Simulation summary

According to PBE0-D3(BJ)//ωB97X-D3(BJ), the gas-phase dissociative electron attachment e⁻ + GeH(OMe)3 → GeH(OMe)2⁻ + OCH3 (remark: not checked against measurements) has a 0 K thermochemical threshold energy of 1.62 eV.
At the transition-state theory on HSE06-D3(BJ)//r2SCAN+rVV10 level, RuO4 adsorbed on a full inhibitor layer of butanoic acid (bound by nPrCOOH + NH2* → C4H7O2* + NH3; 4.3 per nm²), less one molecule per cell, on amorphous Si3N4 with 4.3 NH2 and 4.3 NH per nm² (1.16 nm² cell, gas at 10 Pa) (remark: not checked against measurements; its electronic state is in doubt; one patch of a glass that a learned potential made; the slab has a lower form; with estimated vibrations) shows a log10 θ_mol,eq (fractional, non-reactive) at 250 °C of -8.5.